DFT-r2SCAN predicts that an O atom (bonded to 1 In and 2 Ga; 3.67 Å from the defect) at an O vacancy holding two H (charge 0; as two H on metals; the missing O was bonded to 2 In and 1 Ga; nearest metals Ga at 1.8 Å, In at 2.3 Å, In at 2.4 Å, Ga at 3.2 Å and Ga at 3.4 Å) in amorphous InGaZnO4 of low density (5.24 g/cm³) (remark: not checked against measurements; a learned potential made the glass; with the core hole its sign may differ) has an O 1s XPS binding energy shift (initial-state approximation) referenced to the mean of all O sites in the defect-free film of 0.31 eV and an O 1s BE shift (initial state only, same atom, defective minus pristine) of -0.01 eV.